DFT results

Compound  Symmetry  System  Theory  BEEF-vdW sulfur adsorption energy E_ads [eV]
AlCu7  Fm-3m  (100) surface, slab: large  BEEF-vdW, on RPBE's structures  -1.72
PdLi  P-6m2  (0001) surface, slab: large  BEEF-vdW, on RPBE's structures  -2.70